First-principles data

transition-state theory on rev-vdW-DF2//r²SCAN+rVV10 gives the reaction Hf(OtBu)4 → Hf(OtBu)3* + OtBu* (Hf(OtBu)4 = tetrakis(tert-butoxo)hafnium) on TiN (100), bare (1.78 nm² cell, gas at 10 Pa) (remark: this method missed its lab check on sticking probabilities; crowded by its periodic images; the product can fall back, so it assumes a further step that takes 1 s) a log10 of the net rate per site in s⁻¹ at 150 °C, ignoring competing reactions of -8.6, a log10 of the net rate per site in s⁻¹ at 250 °C, ignoring competing reactions of -6.6, a log10 of the net rate per site in s⁻¹ at 350 °C, ignoring competing reactions of -5.2 and a log10 of the net rate per site in s⁻¹ at 450 °C, ignoring competing reactions of -5.5.